Simulation summary

When MnCrIr₆Si₈ (space group No. 146) is calculated with RPBE (remark: doubtful: it includes the strain energy of another functional's geometry), the ΔE_mix vs. R3 CrIr₃Si₄ and R3 MnIr₃Si₄ is 0.508 meV per atom.